Task: estimate the r2SCAN+rVV10 result for C₆H₁₆N₂O₆P₂Pb (C2/c, no. 15).
Answer: single-crystal elastic constant C11 72.1 GPa, single-crystal elastic constant C12 17.3 GPa, single-crystal elastic constant C13 21.5 GPa, single-crystal elastic constant C22 29.6 GPa, single-crystal elastic constant C23 15.5 GPa and single-crystal elastic constant C33 34.3 GPa

Q: What does HSE06 give for rubidium terbium copper sulfide (RbTb₂CuS₄) (Cmcm, no. 63) (remark: 4f levels left out)?
A: The computed minimum direct energy gap is 2.08 eV.

Q: What does r2SCAN give for Cl₃Cu₃H₆O₆Y (P-3m1, no. 164)?
A: The bulk modulus B_0 is 66 GPa.

Task: estimate the r2SCAN result for intermetallic ZrNi₁₅In₄ (P4/mmm, no. 123).
Answer: Zr 4d orbital occupancy per atom 3.3, occupied Zr 4d band center relative to the Fermi level -2.97 eV, Ni 3d orbital occupancy per atom 8.9, occupied Ni 3d band center relative to the Fermi level -1.76 eV, In 5s orbital occupancy per atom 1.3 and occupied In 5s band center relative to the Fermi level -6.65 eV

Q: What does r2SCAN shifted to the HSE06 gap give for As₄Cl₃Nd₅O₁₂ (P2/c, no. 13)?
A: The n(0) is 1.98, the high-frequency dielectric constant ε_∞ is 3.93, the index of refraction at 589 nm is 2.02, the Δn(λ → ∞) is 0.049, the Δn at 589 nm is 0.052 and the V-number is 34.

Q: What does r2SCAN give for intermetallic IrAg₂Ga₈ (C2/m, no. 12)?
A: The L* value is 85, the a* (CIELAB colour) is -1, the yellowness (b*) is 1 and the CIE 1976 a,b chroma is 1.

Task: estimate the r2SCAN result for zinc-blende gallium arsenide (F-43m, no. 216).
Answer: effective mass of electrons 0.06 m_e
Experimentally, it has an electron mass of 0.068 m_e (zincblende).

Q: What does r2SCAN give for intermetallic Mg₂Co₃Sn (R-3m, no. 166)?
A: The magnetic moment is 0.81 μB per atom.

Q: What does r2SCAN+U give for silver nickel fluoride (Ag₇NiF₁₂) (R-3, no. 148)?
A: The rigidity modulus is 7.8 GPa, the Young's modulus of elasticity is 21.0 GPa, the Poisson coefficient is 0.34, the crystallographic density D_x is 4.25 g cm⁻³, the bulk modulus (K) is 22.5 GPa and the universal elastic anisotropy index is 0.70.

Q: What does r2SCAN give for calcium zinc germanide (CaZnGe₂) (P2₁/m, no. 11)?
A: The E_form is -0.40 eV atom⁻¹.

Task: estimate the r2SCAN result for hexagonal zinc metatitanate.
Answer: mean net atomic charge of Zn from Bader analysis 1.40 e, mean net atomic charge of Ti from Bader analysis 2.31 e and mean net atomic charge of O from Bader analysis -1.24 e

Q: What does r2SCAN+U give for Nd3Ti3O8Se2 (P21/m)?
A: The valence-band separation E_v1 − E_v2 within the VBM spin channel is 0.20 eV.